{"formula": "the reaction Mo(PF3)6(g) + 4 SiH3Cl(g) → MoSi2(s) + 6 PF3(g) + 2 SiCl2(g) + 6 H2(g)", "xc": "RPBE//rev-vdW-DF2", "remark": "this method missed its lab check, putting depositions too far uphill", "reaction free energy with each gas at 1 bar (200 °C) [eV]": -3.83, "reaction free energy with each gas at 1 bar (300 °C) [eV]": -5.11, "reaction free energy with each gas at 1 bar (400 °C) [eV]": -6.38}